Calculated properties

Q: What does r2SCAN give for neutral antisite iridium on the gallium sublattice (IrGa) in Ir2Zn2Ga (space group P4/mbm, No. 127) (30-atom supercell)?
A: The mean outward displacement of first-shell atoms from the defect site is 0.063 Å and the maximum host-atom displacement is 0.503 Å.

Q: What does r2SCAN give for neutral antisite lead on the cadmium sublattice (PbCd) (next to 6 Te) in Pb6Cd2SeTe7 (space group Pm, No. 6) (32-atom supercell)?
A: The mean outward displacement of first-shell atoms from the defect site is 0.128 Å and the maximum host-atom displacement is 0.135 Å.

Task: estimate the r2SCAN result for neutral antisite tantalum on the nickel sublattice (TaNi) in TaNiGe (space group P-62m, No. 189) (27-atom supercell).
Answer: mean outward displacement of first-shell atoms from the defect site 0.036 Å and maximum host-atom displacement 0.205 Å

Task: estimate the r2SCAN result for a neutral V-on-Zn antisite in Hf2VZn (space group P4/mmm) (32-atom cell).
Answer: mean outward displacement of first-shell atoms from the defect site -0.013 Å and maximum host-atom displacement 0.046 Å

Task: estimate the r2SCAN result for neutral antisite copper on the aluminum sublattice (CuAl) (next to 4 Al and 8 Cu) in Cu7GaAl4 (space group P-1, No. 2) (24-atom supercell).
Answer: mean outward displacement of first-shell atoms from the defect site -0.018 Å and maximum host-atom displacement 0.136 Å

Q: What does r²SCAN+rVV10 give for a neutral selenium vacancy (VSe) (site 1 of 2) in TiMoSeTe3 (space group P3m1, No. 156) (36-atom supercell)?
A: The mean outward displacement of first-shell atoms from the defect site is 0.382 Å and the maximum host-atom displacement is 1.570 Å.

Task: estimate the PBEsol result for a neutral In vacancy (site 3 of 3) in InAlP2 (space group Pmm2) (24-atom cell).
Answer: mean outward displacement of first-shell atoms from the defect site -0.143 Å and maximum host-atom displacement 0.144 Å

Q: What does r²SCAN+D3(BJ) give for neutral antisite selenium on the tellurium sublattice (SeTe) (site 2 of 2) in Pt5S5Se3Te2 (space group P3m1, No. 156) (45-atom supercell) (remark: doubtful: the result may have an error that comes from the set-up or the analysis)?
A: The mean outward displacement of first-shell atoms from the defect site is -0.057 Å.

Q: What does r2SCAN give for a neutral V vacancy in Ti5VC3 (space group Cmmm) (36-atom cell)?
A: The mean outward displacement of first-shell atoms from the defect site is 0.046 Å and the maximum host-atom displacement is 0.103 Å.

Q: What does r2SCAN give for neutral antisite tin on the rhodium sublattice (SnRh) (10-fold site) in Rh5Sn7 (space group I4mm, No. 107) (36-atom supercell)?
A: The mean outward displacement of first-shell atoms from the defect site is 0.115 Å and the maximum host-atom displacement is 0.322 Å.

Q: What does r2SCAN give for a neutral Sc vacancy (site 3 of 3) in Mg2Sc3GaO8 (space group Cm) (28-atom cell)?
A: The mean outward displacement of first-shell atoms from the defect site is 0.251 Å and the maximum host-atom displacement is 0.376 Å.

Task: estimate the r2SCAN result for a neutral silver vacancy (VAg) (next to 12 Ag) in Ag4Cu3 (space group R-3m, No. 166) (28-atom supercell).
Answer: mean outward displacement of first-shell atoms from the defect site -0.020 Å and maximum host-atom displacement 0.048 Å

Task: estimate the r2SCAN result for a neutral gallium vacancy (VGa) (site 2 of 3) in In2Ga3P4As (space group Cm, No. 8) (30-atom supercell).
Answer: mean outward displacement of first-shell atoms from the defect site -0.106 Å and maximum host-atom displacement 0.144 Å

Task: estimate the r2SCAN result for neutral antisite cadmium on the arsenic sublattice (CdAs) in Cd2Sn2AsSb3 (space group C2, No. 5) (32-atom supercell).
Answer: mean outward displacement of first-shell atoms from the defect site 0.179 Å and maximum host-atom displacement 0.394 Å

Q: What does r2SCAN give for neutral antisite tantalum on the germanium sublattice (TaGe) in Ta4AlGe (space group I422, No. 97) (24-atom supercell)?
A: The mean outward displacement of first-shell atoms from the defect site is 0.041 Å and the maximum host-atom displacement is 0.054 Å.

Task: estimate the r2SCAN result for a neutral tellurium vacancy (VTe) in La4As2TeS (space group Imma, No. 74) (32-atom supercell).
Answer: mean outward displacement of first-shell atoms from the defect site -0.044 Å and maximum host-atom displacement 0.059 Å

Task: estimate the r2SCAN result for a neutral aluminum vacancy (VAl) (site 2 of 4) in Rh2Ni5Al7 (space group P2/m, No. 10) (28-atom supercell).
Answer: mean outward displacement of first-shell atoms from the defect site -0.015 Å and maximum host-atom displacement 0.074 Å

Q: What does r2SCAN give for a neutral germanium vacancy (VGe) (site 2 of 2) in YGe2TaO8 (space group I-4m2, No. 119) (36-atom supercell)?
A: The mean outward displacement of first-shell atoms from the defect site is -0.272 Å and the maximum host-atom displacement is 0.546 Å.

Q: What does rVV10 give for a neutral iron vacancy (VFe) (11-fold site) in Fe3GeTe2 (space group P63/mmc, No. 194) (36-atom supercell)?
A: The mean outward displacement of first-shell atoms from the defect site is -0.069 Å and the maximum host-atom displacement is 0.236 Å.

Q: What does r2SCAN give for a neutral Ga-on-B antisite (site 1 of 2) in GaBAs2 (space group Fmm2) (32-atom cell)?
A: The mean outward displacement of first-shell atoms from the defect site is 0.240 Å and the maximum host-atom displacement is 0.279 Å.

Task: estimate the r2SCAN result for a neutral barium vacancy (VBa) in BaPt2Zn2 (space group I4/mmm, No. 139) (25-atom supercell).
Answer: mean outward displacement of first-shell atoms from the defect site -0.031 Å and maximum host-atom displacement 0.113 Å

Task: estimate the PBEsol result for neutral antisite niobium on the molybdenum sublattice (NbMo) in TiNbMo2N4 (space group P-6m2, No. 187) (32-atom supercell).
Answer: mean outward displacement of first-shell atoms from the defect site 0.018 Å and maximum host-atom displacement 0.021 Å

Q: What does r2SCAN give for a neutral C vacancy (next to 3 Hf and 3 Ta) in Hf3Ta4NbC8 (space group P2/m) (32-atom cell)?
A: The mean outward displacement of first-shell atoms from the defect site is 0.079 Å and the maximum host-atom displacement is 0.101 Å.

Q: What does HSE06 give for a neutral O vacancy (site 8 of 10) in Ta3NbO10 (space group P1) (28-atom cell)?
A: The mean outward displacement of first-shell atoms from the defect site is 0.004 Å and the maximum host-atom displacement is 0.117 Å.